Computed values

Hf2Pd in Fd-3m
functional: r2SCAN meta-GGA
unit cell dimension a: 12.408 Å

gaseous AlH2(NH2), name: amidodihydridoaluminium
functional: ωB97M-V without VV10//ωB97X-D3(BJ)
remark: not checked against measurements
mean static electronic polarizability ⟨α⟩: 5.87 Å3

surface reaction H2O* + Cl* → HCl* + OH* on the Si-terminated Mo3Si(110) surface
functional: optB88-vdW//rev-vdW-DF2
remark: the same calculation in rev-vdW-DF2 missed its lab check
E_a relative to separately adsorbed reactants: 0.62 eV

Al self-diffusion along the Σ11 (113)[1-10] symmetric tilt grain boundary in fcc Al
functional: RPBE
remark: the same calculation in r2SCAN missed its lab check; may depend on the cell's width
minimum activation energy over directions, referenced to bulk diffusion: -0.47 eV

α-In2Se3 vdW bilayer stacked AcBbA BcCaB with fourfold coordination in the two inner cation planes, biaxially strained by +1%, stacking written from the bottom layer up, anion sites capitalized
functional: HSE06 on r2SCAN+rVV10 geometries
remark: not checked against measurements; a layer's own planes slip at some shifts, so it may keep its form only by symmetry
calculated E_g: 1.24 eV

first intermediate in the cleavage of the Ge–O bond of the GeO2 cluster model Ge(OH)3-OGeH3 by HF2⁻ in water, 3 further explicit waters, etchant at 1 mol/L, associative path; at this point: adduct
functional: ωB97M-V/SMD//B3LYP-D4
Ge-O Wiberg bond order (bond to the leaving group): 0.56
IAO partial charge of the central Ge: 1.75 e
leaving-oxygen IAO charge: -0.88 e
Wiberg index of the Ge–F bond just formed: 0.43

reaction Ti(CH3CH(CH2)CH3)Br3* → Ti(CH3C(CH2)CH3)Br3* + H* on Al-terminated γ-TiAl(110)
functional: harmonic transition-state theory on RPBE//rev-vdW-DF2
remark: further bonds break past the saddle
log10 of the rate constant of the forward reaction in s⁻¹ at 200 °C: 5.1
log10 of the rate constant of the forward reaction in s⁻¹ at 300 °C: 6.5
log10 of the rate constant of the forward reaction in s⁻¹ at 400 °C: 7.5
300 °C reverse rate constant per site at unit coverages, log10(k/s⁻¹): 9.6

amorphous Si3N4 bearing fluorine and NH in a rearranged geometry, one impact of a neutral 25 eV Ar atom, incident along the normal, aimed at a point 0.1 Å from the highest Si atom, on a line that passes 0.69 Å from F 0.6 Å above the top and 0.10 Å from Si 0.8 Å below the top, slab at 0 K
functional: RPBE on r2SCAN geometries
remark: not checked against measurements; one trajectory, not a mean; a learned potential made the glass
total-energy difference, final state (relaxed slab, departed species at rest) minus initial state (undisturbed slab, free projectile): 3.48 eV

scandium trialuminide in Pm-3m, no. 221, N_i migration
functional: RPBE + harmonic transition-state theory on rescaled r2SCAN geometries and vibrations
remark: not checked against measurements
common logarithm of the diffusion constant in m² s⁻¹ at 100 °C: -18.9
common logarithm of the diffusion constant in m² s⁻¹ at 400 °C: -13.3
common logarithm of the diffusion constant in m² s⁻¹ at 800 °C: -10.7
activation energy for diffusion from the Arrhenius slope at 400 °C: 0.92 eV
log10 D_0 (D_0 in m²/s, T = 400 °C): -6.4

Ga–Ag pair (neutral atoms, isolated), screened-to-unscreened ratio of the internuclear potential, for the lowest state found
functional: scalar-relativistic r2SCAN
remark: not checked against measurements
Coulomb screening factor for atoms 1.3 Å apart: 0.00246
Coulomb screening factor for atoms 1.4 Å apart: 0.00165
Coulomb screening factor for atoms 1.5 Å apart: 0.00107
Coulomb screening factor for atoms 1.6 Å apart: 0.000664
Coulomb screening factor for atoms 1.8 Å apart: 0.000180
Coulomb screening factor for atoms 2 Å apart: -5.88e-05

oxidation by aqueous H2O2 of the Ge–H bond in SiGe modeled as a Ge(SiH3)2F–H cluster, 1 M etchant, +3 explicit H2O, multi-step oxidation
functional: LC-ωPBE-D3(BJ)/SMD//B3LYP-D4
remark: this method missed its lab check; the change with temperature is unreliable; ωB97M-V's barriers for Ge and SiGe are far above those from measured etch rates
log10 of the per-bond transition state theory rate in s⁻¹ at 80 °C in 1 M etchant: -12.5

zinc monoxide, N_i, charge +1, spin 1, about Cs symmetry, nucleus: Zn with 4 O at 1.92 to 2.13 Å, 2.85 Å from the atom with the most spin
functional: HSE06 hybrid DFT
remark: the isotropic part lacks core polarization
smallest-magnitude principal value of the ⁶⁷Zn hyperfine tensor: 1.51 MHz
intermediate-magnitude principal value of the ⁶⁷Zn hyperfine tensor: 1.82 MHz
principal component of A(⁶⁷Zn) with the largest absolute value: 4.60 MHz